DFT results

DFT-PBEsol run on one adsorbed Al atom at an A-type step (square microfacet) of Al(111) with an alternating Al–Ti step edge (remark: the same calculation in r2SCAN+rVV10 missed its lab check on barriers; the added element's arrangement is assumed) finished: Ea for hopping along the step foot = 0.649 eV, Ehrlich–Schwoebel barrier for hopping (step-descent saddle energy minus terrace saddle energy) = 0.174 eV
RPBE run on lone In adatom on stepped Hf(0001) at the B step (triangular microfacet) (remark: the same calculation in r2SCAN+rVV10 missed its lab check on barriers; the program warned about an electronic state) finished: Ea for hopping along the step foot = 0.279 eV